DFT results

Q: What does HSE06 give for Ca6TiO8 (No. 225)?
A: The mean atomic volume is 13.9 A^3/atom.

Task: estimate the r2SCAN result for FePd6 (No. 12).
Answer: density 11.26 g cm⁻³, signed distance to the hull of all other phases (positive above) 10 meV atom⁻¹, atomization energy per atom 4.29 eV/atom and DOS(E_F) 0.74 per eV per atom

Task: estimate the r2SCAN+rVV10 result for Cd5I8 (No. 10).
Answer: mean atomic volume 37.6 A^3/atom

Q: What does r2SCAN+U give for NbW2O8 (P212121)?
A: The K_0 is 164 GPa.

Q: What does r2SCAN+U give for Ni3SiO5 (C2/m)?
A: The shear modulus is 93 GPa and the tensile modulus is 239 GPa.

Task: estimate the r2SCAN+rVV10 result for Sr10Sb2Te7 (No. 166).
Answer: computed VBM–CBM gap 1.42 eV

Q: What does r2SCAN give for a Sr2Th3CSb3(10-12) slab (No. 193)?
A: The work function is 2.88 eV.

Q: What does r2SCAN give for Li3Ga3As4O12 (No. 18)?
A: The ΔE_f is -1.81 eV/atom.

Q: What does a search for hops corrected in HSE06 (with a learned potential, which alone relaxed some or all structures) give for pyrochlore Nd2Zr2O7 (ion: Cu, by: interstitial, directions: 1) (remark: here with no correction for the supercell's size)?
A: The copper interstitial migration energy along the most favorable pathway (HSE06) is 1.43 eV.

Q: What does r2SCAN give for Li2Al2TiSi3O12 (No. 4)?
A: The shear modulus is 35 GPa and the tensile modulus is 91 GPa.

Q: What does r2SCAN give for Y4AlSi3 (No. 140)?
A: The shear modulus is 47 GPa and the tensile modulus is 117 GPa.

Task: estimate the r2SCAN result for an IrGa(001) slab (No. 12).
Answer: surface energy 1.52 J m-2